Calculated properties

formula & space group & case & method & remark & result \\
\hline
Zn$_{2}$RhCa & R3m, rhombohedral & - & GGA-PBEsol & - & second-order elastic constant C$_{13}$ 24.27 GPa; second-order elastic constant C$_{33}$ 76.41 GPa; second-order elastic constant C$_{44}$ 13.99 GPa; isotropically averaged Drude plasma energy 4.711 eV; ω$_{p}$ (basal plane) 5.304 eV; unscreened plasma frequency along c 3.213 eV \\
MoCu$_{2}$Br$_{6}$ & R$\bar{3}$, rhombohedral & - & optB86b-vdW & doubtful: it includes the strain energy of another functional's geometry & heat of formation -0.7 eV/atom \\
ZrHfSi$_{2}$As$_{2}$ & P4mm, tetragonal & - & r²SCAN & - & mass density 7.359 g/cc; average nearest-neighbor distance 2.673 angstrom; unit cell dimension a 3.598 angstrom; unit-cell parameter c 8.290 angstrom; average distance from the Si site to its 8 nearest neighbors 2.688 angstrom \\
ordered Li$_{2}$S$_{0.5}$Se$_{0.5}$ & P4/mmm, tetragonal & - & PET-MAD-S 1.6 (machine-learned potential) & - & shear modulus (VRH average) 31.81 GPa; polycrystalline Young's modulus (Hill) 74.24 GPa; second-order elastic constant C$_{11}$ 80.13 GPa; second-order elastic constant C$_{12}$ 13.87 GPa; second-order elastic constant C$_{13}$ 17.15 GPa; second-order elastic constant C$_{33}$ 77.79 GPa \\
Al$_{4}$SrS$_{7}$ & C2/c, monoclinic & uniaxially strained by +2% along [010] & GGA-PBEsol & - & average volume per atom 24 Å^3/atom \\
Pt$_{2}$TiSe$_{6}$ & P$\bar{3}$m1, trigonal & under 4 GPa & HISS & - & density of states within about 0.2 eV of the Fermi energy 0.117 states/eV per atom \\
chalcopyrite copper aluminium disulphide & - & uniaxial [001] strain of +3%, laterally clamped & PBEsol+D3(BJ)+U & - & strain energy per atom 5.571 meV atom⁻¹; uniaxial stress (tension positive) 3.439 GPa \\
NbTl$_{2}$CsTe$_{4}$ & I$\bar{4}$2m, tetragonal & - & GW (G0W0@r²SCAN) & - & calculated VBM–CBM gap 2.6 eV \\